Calculated properties

KRbMg4As2S2 (No. 21) / HSE06 (remark: doubtful: it includes the strain energy of another functional's geometry) / mixing enthalpy with respect to I-4m2 RbMg2AsS and I-4m2 KMg2AsS: 1.582 meV per atom